LC-ωPBE-D3(BJ)/SMD//B3LYP-D4 predicts that the aqueous cleavage of the Si-C bond of Si(OH)3-CH3 (a cluster model of a low-k organosilicate) by acid hydrolysis with H3O⁺ (4 further explicit waters, etchant at 1 mol/L, dissociative path) (remark: this method missed its lab check; a structure keeps a stray imaginary mode; probably too high, as the hydronium must stay beside the bond) has a maximum Gibbs energy rise from the reactants or any minimum to a later transition state at 25 °C of 169.0 kJ mol⁻¹ and a per-bond log10 TST rate (rate in s⁻¹) for 1 M etchant at T = 25 °C of -16.8.
ωB97M-V/C-PCM//B3LYP-D4 gives aqueous OH⁻-mediated cleavage of Si-O in SiF$_{3}$-OAl(OH)$_{3}$⁻, a cluster mimicking Al silicate (associative pathway, 3 additional explicit waters, etchant concentration 1 mol/L) (remark: this method missed its lab check; continuum solvation is poor at so high a charge; the metal has fewer neighbors than in many solids, so may react far more easily than its film; the metal may hold too few waters; forms with a further bridge, which can be much lower, were left out) a maximum Gibbs energy rise from the reactants or any minimum to a later transition state at 25 °C of 66.4 kJ mol⁻¹ and a per-bond log10 TST rate (rate in s⁻¹) for 1 M etchant at T = 25 °C of 1.2.
ωB97M-V/SMD//B3LYP-D4 predicts that the aqueous cleavage of the Si-N bond of Si(NH2)2(OH)-NHSiH3 (a cluster model of silicon nitride) by HF (2 further explicit waters, etchant at 1 mol/L, an alternative to the lowest path found, associative path) (remark: this method missed its lab check; ωB97M-V's Si-N barriers are far below those from measured etch rates) has a maximum Gibbs energy rise from the reactants or any minimum to a later transition state at 25 °C of 69.4 kJ mol⁻¹.
r²SCAN-D4/SMD//B3LYP-D4 gives the H$_{3}$PO$_{4}$-induced splitting of the Si–N bond in a water-solvated silicon nitride cluster (Si(NH$_{2}$)$_{2}$(OH)-NHSiH$_{3}$) (2 additional explicit waters, etchant concentration 1 mol/L, associative mechanism, alternative to the lowest-energy path located) (remark: this method missed its lab check; rough, as a constrained structure stands in for a saddle; ωB97M-V's Si-N barriers are far below those from measured etch rates) a maximum Gibbs energy rise from the reactants or any minimum to a later transition state at 25 °C of 49.1 kJ mol⁻¹.